Sc6RhIr5 (Cmmm) by r²SCAN => hyperbolic bandwidth 0.00 eV, mean interband ε″ (800–2500 nm) 60
ZnIn6Sn (C2/m) by r²SCAN => hyperbolic bandwidth 0.00 eV, mean interband ε″ (800–2500 nm) 66
Y6Mg5Ag (Cmmm) by r²SCAN => hyperbolic bandwidth 0.00 eV, mean interband ε″ (800–2500 nm) 21
Y2MgPd4Ga3 (P-4m2) by r²SCAN => hyperbolic bandwidth 0.00 eV, mean interband ε″ (800–2500 nm) 37